Simulation summary

Task: estimate the GGA-PBEsol result for an arsenic dopant on a titanium site (AsTi) (next to 10 Pd and 4 Ti) in Pd5Ti3 in P4/mmm (1 out of 12).
Answer: electronic density of states near the Fermi level (within about 0.4 eV) 0.828 states/eV per atom

Task: estimate the r²SCAN result for CuIrCa2N in P4/mmm.
Answer: electronic density of states near the Fermi level (within about 0.4 eV) 0.350 states/eV per atom

Task: estimate the vdW-DF-cx result for PdTa3 in Pm-3n (remark: doubtful: the average over energy may be far from the value at the Fermi level itself, and can even change the other way).
Answer: electronic density of states near the Fermi level (within about 0.4 eV) 0.990 states/eV per atom

Q: What does GGA-PBEsol give for a neutral Zr vacancy (site 3 of 3) in Zr5S8 in C2/m (26-atom cell)?
A: The electronic density of states near the Fermi level (within about 0.4 eV) is 0.325 states/eV per atom.

Q: What does HSE give for AgRh4La2Sb3 in P-4m2?
A: The electronic density of states near the Fermi level (within about 0.4 eV) is 0.412 states/eV per atom.

Q: What does HSE give for SrCu3Si2 in P63/mmc?
A: The electronic density of states near the Fermi level (within about 0.4 eV) is 0.336 states/eV per atom.

Q: What does r2SCAN+SOC give for an antimony dopant on a bismuth site (SbBi) in BiZnTi6 in P-6m2 (1 out of 6) (remark: doubtful: the average over energy may be far from the value at the Fermi level itself, and can even change the other way)?
A: The electronic density of states near the Fermi level (within about 0.4 eV) is 1.084 states/eV per atom.

Task: estimate the LDA result for Sn2ZrHf2Se10 in P-1.
Answer: electronic density of states near the Fermi level (within about 0.4 eV) 0.319 states/eV per atom

Task: estimate the GGA-PBEsol result for a fluorine dopant on a sulfur site (FS) in Cu3AsS4 in P-43m (1 out of 16) (remark: doubtful: the average over energy may be far from the value at the Fermi level itself, and can even change the other way).
Answer: electronic density of states near the Fermi level (within about 0.4 eV) 0.375 states/eV per atom

Q: What does vdW-DF3-opt1 give for a bromine dopant on a sulfur site (BrS) (site 1 of 2) in PtSnS2Te2 in P3m1 (1 out of 8)?
A: The electronic density of states near the Fermi level (within about 0.4 eV) is 0.385 states/eV per atom.

Task: estimate the r²SCAN result for HfMnPd6 in P4/mmm.
Answer: electronic density of states near the Fermi level (within about 0.4 eV) 0.636 states/eV per atom, spin polarisation near the Fermi level 0.02 % and maximum spin magnetic moment on a single atom 4.340 Bohr magnetons

Q: What does r²SCAN give for Sb substituting for As in SrRh2As2 in I4/mmm (1 in 10)?
A: The electronic density of states near the Fermi level (within about 0.4 eV) is 0.669 states/eV per atom.